DFT results

Compound  Space group  Case  Functional  Remark  Result
luzonite Ga0.75Al0.25As  -  Re(Al), ordered phase of the alloy  r2SCAN  the spin is unsure  unpaired electrons (charge +2) 2; unpaired electrons (charge +1) 1; unpaired electrons (charge 0) 0.0; unpaired electrons (charge -1) 1; local moment on the Re atom (charge +2, in its PAW sphere) 1.44 μB; local moment on the Re atom (charge +1, in its PAW sphere) 0.74 μB
InAlP2  P-4m2  Co on In's site  r2SCAN  -  unpaired electrons (charge +1) 1; unpaired electrons (charge 0) 2; unpaired electrons (charge -1) 3; unpaired electrons (charge -2) 2; local moment on the Co atom (charge +1, in its PAW sphere) 1.31 μB; local moment on the Co atom (charge 0, in its PAW sphere) 1.85 μB
rhombohedral yttrium oxide fluoride  -  Au(i)  r2SCAN  the spin is unsure; a lower state may be missing  unpaired electrons (charge +4) 1; unpaired electrons (charge +3) 0.0; unpaired electrons (charge +1) 0.0; local moment on the Au atom (charge +4, in its PAW sphere) 0.26 μB